PBEsol run on (0 0 1)-oriented monoclinic Al₄GeO₈ surface (C2/m, no. 12), film thickness 22.7 Å finished: E_vac − E_VBM = 6.66 eV
RPBE run on (112̄0)-oriented rhombohedral ordered Ga₀.₅Al₀.₅P surface (R3m, no. 160), film thickness 5.8 Å finished: E_vac − E_VBM = 5.51 eV
PW91 run on (112̄0)-oriented rhombohedral K₄ZnPAs surface (R3m, no. 160), film thickness 11.3 Å finished: E_vac − E_VBM = 2.31 eV
LDA run on 3R-MoSSe, freestanding sheet, layer count 3 (remark: doubtful) finished: E_vac − E_VBM = 5.93 eV
HSE06@PBE run on Bi4Sb2Te3S6, sheet (remark: doubtful) finished: E_vac − E_VBM = 5.76 eV
revPBE+D3(BJ) run on rhombohedral BiInSe₃ (R3m, no. 160), freestanding sheet, number of layers: 1 (remark: doubtful) finished: E_vac − E_VBM = 5.69 eV
r²SCAN run on trigonal WSeTe (P3̄m1, no. 164), freestanding sheet, layer count 3 (remark: doubtful) finished: E_vac − E_VBM = 4.27 eV
HSE06 run on LuGaO3 (C2/m), (001) surface, 11.9 Å film finished: E_vac − E_VBM = 7.42 eV